Calculated properties

a tetragonal Al2Ag2La(100) slab in No. 139 (9.0 Å thick film) was studied in DFT-HSE06, where its calculated E_g equals 0.0 eV.